crystal & symmetry & system & functional & mean electron effective mass [electron masses] \\
\hline
Zn$_3$CdO$_4$ & #166 & - & r²SCAN+D4 & 0.19 \\
TiS$_3$ (titanium trisulfide) & #11 & - & HSE06+D3 & 0.73 \\
CdCs$_2$SbH & #11 & - & hybrid DFT (HSE06) & 0.37 \\
In2GaAlP4 & R3m & +0.8% biaxial strain in the (0001) plane & DFT (PBEsol) & 0.11 \\